{"formula": "interstitial O near the interface of SiO2 on Si3N4", "case": "5.5 Å into the amorphous SiO2 from interface 1, bonded to 2 Si at charge 0, bonded to 2 Si at charge -2", "xc": "TASK", "remark": "one site in one model; shallow levels aren't counted; the defect moves or rebonds away from this site; its depth differs with its charge", "equilibrium trap charge state with EF at Ev of a-Si₃N₄ [e]": 0.00, "stable charge state at the CBM of amorphous Si₃N₄ [e]": -2}